Q: What does r2SCAN+rVV10 give for Bi2Ir3Ta3 [P4/nmm]?
A: The mass per unit volume is 15.55 g/cm³, the formation energy ΔEcp relative to the most competing phases is 204 meV/atom, the E_coh is 6.90 eV per atom and the D(EF) is 0.39 per eV per atom.

Q: What does r2SCAN give for TaCu2O3 [Cmcm]?
A: The mass per unit volume is 7.64 g/cm³, the formation energy ΔEcp relative to the most competing phases is 172 meV/atom, the E_coh is 5.80 eV per atom and the D(EF) is 0.09 per eV per atom.

Q: What does r2SCAN give for AuFeSi2 [Cc]?
A: The mass per unit volume is 9.36 g/cm³, the formation energy ΔEcp relative to the most competing phases is 79 meV/atom, the E_coh is 4.49 eV per atom and the D(EF) is 0.23 per eV per atom.

Q: What does r2SCAN+rVV10 give for Sr3PtTe4 [C2/m]?
A: The mass per unit volume is 5.95 g/cm³, the formation energy ΔEcp relative to the most competing phases is 38 meV/atom, the E_coh is 4.33 eV per atom and the D(EF) is 0.14 per eV per atom.

Task: estimate the r2SCAN+rVV10 result for Mo2Cu2Te5 [P-3m1].
Answer: mass per unit volume 7.40 g/cm³, formation energy ΔEcp relative to the most competing phases 147 meV/atom and E_coh 3.72 eV per atom

Task: estimate the r2SCAN result for Os2Al2SrBa3O12 [Pn-3m].
Answer: mass per unit volume 7.69 g/cm³, formation energy ΔEcp relative to the most competing phases 32 meV/atom and E_coh 5.83 eV per atom

Task: estimate the r2SCAN+rVV10 result for BaMo2O6 [C2/c].
Answer: mass per unit volume 6.14 g/cm³, formation energy ΔEcp relative to the most competing phases 41 meV/atom and E_coh 6.02 eV per atom

Task: estimate the r2SCAN+rVV10 result for Ta(BF4)F4 [C2/m].
Answer: mass per unit volume 3.96 g/cm³, formation energy ΔEcp relative to the most competing phases 37 meV/atom and E_coh 5.44 eV per atom

Q: What does r2SCAN give for Be4CN4 [P-43m]?
A: The mass per unit volume is 3.05 g/cm³, the formation energy ΔEcp relative to the most competing phases is 611 meV/atom and the E_coh is 4.99 eV per atom.

Task: estimate the r2SCAN result for Rh3Fe2Sr2B4 [Fmmm].
Answer: mass per unit volume 7.07 g/cm³, formation energy ΔEcp relative to the most competing phases 171 meV/atom, E_coh 5.25 eV per atom and D(EF) 0.34 per eV per atom

Task: estimate the r2SCAN+rVV10 result for VSbF8 [C2/m].
Answer: mass per unit volume 4.31 g/cm³, formation energy ΔEcp relative to the most competing phases 113 meV/atom and E_coh 4.19 eV per atom

Task: estimate the r2SCAN result for FeHf [Pm-3m].
Answer: mass per unit volume 12.66 g/cm³, formation energy ΔEcp relative to the most competing phases 61 meV/atom, E_coh 5.64 eV per atom and D(EF) 0.34 per eV per atom

Task: estimate the r2SCAN result for Sn2TcO6 [Pbcn].
Answer: mass per unit volume 6.86 g/cm³, formation energy ΔEcp relative to the most competing phases 41 meV/atom and E_coh 5.07 eV per atom

Q: What does r2SCAN give for Be5Sc2C4 [P6_3/mmc]?
A: The mass per unit volume is 3.15 g/cm³, the formation energy ΔEcp relative to the most competing phases is 6 meV/atom and the E_coh is 5.67 eV per atom.

Q: What does r2SCAN give for Ir5CoMg2B2 [P4/mbm]?
A: The mass per unit volume is 14.17 g/cm³, the formation energy ΔEcp relative to the most competing phases is -35 meV/atom, the E_coh is 6.03 eV per atom and the D(EF) is 0.35 per eV per atom.

Task: estimate the r2SCAN+rVV10 result for CdCuRu2ZrSc3 [C2/m].
Answer: mass per unit volume 7.06 g/cm³, E_coh 5.13 eV per atom and D(EF) 0.58 per eV per atom

Q: What does r2SCAN give for Ag3PF6Te [R-3]?
A: The mass per unit volume is 5.65 g/cm³, the formation energy ΔEcp relative to the most competing phases is 14 meV/atom and the E_coh is 3.55 eV per atom.

Task: estimate the r2SCAN+rVV10 result for YSn2TaN4 [I-42m].
Answer: mass per unit volume 7.74 g/cm³, formation energy ΔEcp relative to the most competing phases 364 meV/atom and E_coh 5.47 eV per atom

Task: estimate the r2SCAN result for GaSiBO5 [C2/c].
Answer: mass per unit volume 3.37 g/cm³, formation energy ΔEcp relative to the most competing phases 97 meV/atom and E_coh 5.99 eV per atom

Q: What does optB86b-vdW give for CuGeSbS4 [R3c]?
A: The mass per unit volume is 3.73 g/cm³.

Q: What does r2SCAN give for Pd3OsMn4 [I4mm]?
A: The mass per unit volume is 10.53 g/cm³, the formation energy ΔEcp relative to the most competing phases is 222 meV/atom, the E_coh is 4.38 eV per atom and the D(EF) is 0.56 per eV per atom.

Q: What does r2SCAN give for Cu5O4F [P6/mmm]?
A: The mass per unit volume is 4.73 g/cm³, the formation energy ΔEcp relative to the most competing phases is 180 meV/atom, the E_coh is 3.88 eV per atom and the D(EF) is 0.26 per eV per atom.

Q: What does r2SCAN+U give for FeLiP2O7 [C2]?
A: The mass per unit volume is 2.95 g/cm³ and the formation energy ΔEcp relative to the most competing phases is 130 meV/atom.

Task: estimate the r2SCAN result for Ba3Cu2O5 [Immm].
Answer: mass per unit volume 6.33 g/cm³, formation energy ΔEcp relative to the most competing phases 26 meV/atom and E_coh 4.84 eV per atom

Task: estimate the r2SCAN+U result for FrFe2Cl7 [R-3m].
Answer: mass per unit volume 2.88 g/cm³ and formation energy ΔEcp relative to the most competing phases 309 meV/atom

Task: estimate the r2SCAN result for RhMn3H [P-4m2].
Answer: mass per unit volume 7.64 g/cm³, formation energy ΔEcp relative to the most competing phases 50 meV/atom, E_coh 3.71 eV per atom and D(EF) 0.49 per eV per atom

Task: estimate the r2SCAN result for Ga2Ge3N4 [P-1].
Answer: mass per unit volume 5.53 g/cm³, formation energy ΔEcp relative to the most competing phases 93 meV/atom and E_coh 4.31 eV per atom

Task: estimate the r2SCAN+rVV10 result for Hf2CoSe6 [P-3m1].
Answer: mass per unit volume 7.14 g/cm³, formation energy ΔEcp relative to the most competing phases 46 meV/atom and E_coh 4.95 eV per atom

Q: What does r2SCAN give for GaCo4Mn2 [P6_3/mmc]?
A: The mass per unit volume is 8.13 g/cm³, the formation energy ΔEcp relative to the most competing phases is 116 meV/atom, the E_coh is 4.11 eV per atom and the D(EF) is 0.38 per eV per atom.

Task: estimate the r2SCAN+U result for Tc2Mo2Li3NaO12 [Pn-3].
Answer: mass per unit volume 5.03 g/cm³ and formation energy ΔEcp relative to the most competing phases 70 meV/atom

Task: estimate the r2SCAN+rVV10 result for PdFe2Sb6 [Pnnm].
Answer: mass per unit volume 8.26 g/cm³, formation energy ΔEcp relative to the most competing phases 37 meV/atom, E_coh 3.55 eV per atom and D(EF) 0.15 per eV per atom

Task: estimate the r2SCAN result for IrO2 [Pnma].
Answer: mass per unit volume 10.36 g/cm³, E_coh 5.05 eV per atom and D(EF) 0.423 per eV per atom
In experiments on IrO2 (P42/mnm), the density is 11.655 g/cm³. In experiments on IrO2 (tetragonal, P42/mnm), the cohesive energy is 4.6736 eV per atom (0 K).